Calculated properties

Within r²SCAN, W$_{2}$SrO$_{7}$ (P-1, #2) is found to have a formation energy of -2.63 eV per atom.
Within r2SCAN+rVV10, VIrBi$_{2}$Te$_{6}$ (C2/m, #12) is found to have a formation energy of -0.25 eV per atom.
Within r²SCAN, Pt$_{9}$Ti$_{8}$Ge$_{8}$ (F-43m, #216) (NM calculation) is found to have a formation energy of -0.86 eV per atom.
Sc2HfSi3O11 (Pn-3) was studied in r²SCAN, where its formation energy equals -3.21 eV per atom.